r2SCAN+rVV10 run on tetragonal NaAg2SbS4 [I-42m, #121] finished: Ag 4d PDOS per atom integrated over occupied states = 9.8, occupied Ag 4d band centre relative to the VBM = -2.99 eV, Sb 5s PDOS per atom integrated over occupied states = 1.4, occupied Sb 5s band centre relative to the VBM = -11.02 eV, Sb 5p PDOS per atom integrated over occupied states = 2.5, S 3p PDOS per atom integrated over occupied states = 4.8
r2SCAN run on triclinic Pr2Mo4O15 [P-1, #2] finished: Pr 5d PDOS per atom integrated over occupied states = 1.1, occupied Pr 5d band centre relative to the VBM = -2.68 eV, Mo 4d PDOS per atom integrated over occupied states = 3.4, occupied Mo 4d band centre relative to the VBM = -3.56 eV, O 2p PDOS per atom integrated over occupied states = 4.7, occupied O 2p band centre relative to the VBM = -1.86 eV
r2SCAN+rVV10 run on BiSiTe3 [P-31m] finished: Te 5p PDOS per atom integrated over occupied states = 4.3, occupied Te 5p band centre relative to the VBM = -2.53 eV
r2SCAN run on monoclinic Pd8Cu2Sn [C2/m, #12] finished: Sn 5p PDOS per atom integrated over occupied states = 2.4, normalized first moment of the occupied Sn 5p projected density of states about EF = -4.23 eV